Calculated properties

[rev-vdW-DF2] deposition of solid Mo from gaseous Mo(PF₃)₆ and CH₃CH₂OH by Mo(PF₃)₆ + 18 CH₃CH₂OH → Mo + 18 CH₃CHO + 6 PH₃ + 18 HF, with all other species gaseous (remark: this method missed its lab check, putting depositions too far uphill): electronic reaction energy = 27.33 eV, reaction free energy with each gas at 1 bar (200 °C) = 6.59 eV, reaction free energy with each gas at 1 bar (300 °C) = 3.03 eV, reaction free energy with each gas at 1 bar (400 °C) = -0.54 eV
[CCSD(T)//ωB97X-D3(BJ)] the gas-phase dissociation PdH → Pd + H (remark: not checked against measurements): bond dissociation energy at 0 K = 2.34 eV
[LAK + Boltzmann transport with a constant mean free path] InNa₂ [C222₁], r2SCAN-optimized geometry with lattice parameters a < c < b (remark: the same calculation in r2SCAN missed its lab check; its Fermi surface is small, so slight doping could change this greatly): apparent carrier density from the size of the mean Hall coefficient at 295 K = 0.0399 ×10²² cm⁻³, Hall mobility at 295 K per nm of mean free path = 7.06 cm²/(V s)
[HSE06] B-niobium(V) oxide [C2/c], As interstitial defect: distance from the As atom to its nearest neighbour, O (charge +5) = 1.79 Å, distance from the As atom to its nearest neighbour, O (charge +3) = 1.81 Å, distance from the As atom to its nearest neighbour, O (charge +2) = 1.81 Å, distance from the As atom to its nearest neighbour, O (charge -1) = 2.01 Å
[PBEsol] amorphous SiO₂ with 4.1 OH/nm², band of the Si-O stretch of OH bonded to Si (mixed with the motion of the slab's own bonds; the higher in wavenumber of 2 such; one mode per cell) at the reacting site before the step O-H* + SiMe3Cl → O-SiMe2Cl* + CH4, A_cell = 1.5 nm² (remark: not checked against measurements; one small patch, and a learned potential made the glass): infrared intensity (per cell, field normal to the surface) = 52 km/mol
[transition-state theory on rev-vdW-DF2//r2SCAN+rVV10] bare Ru(0001) slab, trichloro(cyclopentadienyl)hafnium adsorbed on a full inhibitor layer of acetic acid (bound by AcOH → C2H3O2* + ½ H2; 7.6 per nm²), at a gas pressure of 10 Pa, in a 1.57 nm² simulation cell (remark: not checked against measurements; with estimated vibrations): log10 of the equilibrium fractional coverage by the intact molecule, ignoring reactions (250 °C) = -11.2
[HSE06 ΔSCF on r2SCAN geometries] amorphous In-Ga-Zn-O (In:Ga:Zn = 5:1:6), O atom (neighbours Ga at 1.85 Å (which has 4 O), Zn at 2.03 Å (4 O), In at 2.13 Å (5 O); 3.26 Å from the defect) at an O vacancy (charge +2; the missing O was bonded to 3 In; nearest metals In at 2.3 Å, In at 2.5 Å, In at 3.0 Å, In at 3.2 Å and In at 3.3 Å) (remark: not checked against measurements; a learned potential made the glass; includes a lasting rearrangement of the glass; without the cell's charged background, about 0.2 eV higher per unit of positive charge): core-level O 1s binding-energy shift (relative to its element's mean in the defect-free film) = -0.06 eV
[PBEsol] rutile TiO₂ codoped with 1 Zn_Ti and 2 Ta_Ti per 8 f.u., single-domain Imm2 phase, lowest-energy configuration sampled, clamped at its stress-free lattice, 0 K, parent rutile axes ordered a ≤ b (remark: the same calculation in r2SCAN+rVV10 missed its lab check; functionals disagree on whether it's polar; the cell is polar, so this may be a frozen ferroelectric's response; undoped rutile TiO2 comes out much too soft): mean static permittivity = 192, static permittivity along a = 188, static permittivity along b = 188, static permittivity along c = 200
[r2SCAN] amorphous InGaZnO4 of low density (5.53 g/cm³), In atom (bonded to 4 O; to 5 O without the defect; 2.54 Å from the defect) at interstitial H (charge -1; as a hydroxyl; nearest metals Zn at 2.4 Å, Ga at 2.5 Å, In at 2.5 Å, In at 2.8 Å and Ga at 3.2 Å) (remark: such values missed their lab check, which had only other elements; a learned potential made the glass; metals trap two of the electrons, and in HSE06 such forms are almost never as stable as charge +1; includes a lasting rearrangement of the glass; the sign means little, as η is near 1): quadrupole coupling C_Q of ¹¹⁵In = 254 MHz, field-gradient asymmetry η = 0.94
[PBEsol] single Ru adatom on one layer of pseudomorphic Co on Rh(111) (remark: the same calculation in r2SCAN+rVV10 missed its lab check on metal adatoms; it's partly embedded in the top layer; functionals disagree on its spin; the added element's arrangement is assumed): adsorption energy from the free atom (negative if bound) = -6.458 eV
[LAK with a full core hole on r2SCAN geometries] amorphous In-Ga-Zn-O (In:Ga:Zn = 2:1:1), O atom (neighbours Ga at 1.82 Å (which has 4 O), In at 2.23 Å (6 O), In at 2.24 Å (5 O), Zn at 2.44 Å (5 O)), no defects, quench #2, broadening = 1 eV, energy calibrated to expt. ZnO peak (remark: not checked against measurements; a learned potential made the glass): peak cross-section of the O K-edge absorption (1st of 2 peaks) = 1.04 Mb, peak cross-section of the O K-edge absorption (2nd of 2 peaks) = 0.70 Mb
[r2SCAN-D4//ωB97X-D3(BJ)] the gas-phase dissociative electron attachment e⁻ + AlMe(CF3) → Al(CF3) + CH3⁻ (remark: not checked against measurements): thermochemical threshold energy at 0 K = 2.13 eV
[LAK + Landauer transport] interstitial S at the asymmetric 52.2° grain boundary (3 -4 0)/(2 -11 10) (Σ75) in fcc Cu, site ranked 1 of 62 from the most stable by a learned potential, 1.04 solute atoms per nm² (remark: the same calculation in r2SCAN missed its lab check on pure metals' clean boundaries; the solute changed the boundary's structure): specific resistance added to the clean boundary's = 0.114 fΩ m², specific resistance = 0.316 fΩ m², mean electron reflection probability = 26.9 %, Landauer conductance per area = 0.8521 ×10¹⁵ S/m²
[r2SCAN+rVV10] W:HfO₂, monoclinic P21/c, with W on 6.25% and compensating vacancies on 3.12% of the cation sites, zero external stress, random alloy modelled by one Hf₂₉W₂O₆₄ SQS: effective coordination number of W = 5.4, mean bond length of W = 1.931 Å, effective coordination number of Hf = 6.7, mean bond length of Hf = 2.123 Å, effective coordination number of O = 3.3, mean bond length of O = 2.107 Å
[rev-vdW-DF2] Si(111), with one CH3 on each top Si atom, band of the Si-C stretch of CH3 bonded to Si (mixed with the motion of the slab's own bonds; 9 modes per cell), 1.2 nm² cell: harmonic wavenumber (intensity-weighted mean) = 659 cm-1
[r2SCAN molecular dynamics] bare (111) face of Pt, one impact of a neutral 4 eV Xe atom, θi = 45° from the normal, impact parameters b1 = 0.92 Å and b2 = 1.05 Å (both top-layer Pt), Ts = 0 K, depth = 0 at the topmost host atom, negative above (remark: one trajectory, not a mean): depth of the projectile (at 1.3 fs) = -4.42 Å, depth of the projectile (at 27.2 fs) = -3.97 Å, depth of the projectile (at 53.7 fs) = -3.51 Å, depth of the projectile (at 80.2 fs) = -3.04 Å, depth of the projectile (at 107.2 fs) = -2.58 Å, depth of the projectile (at 136.1 fs) = -2.18 Å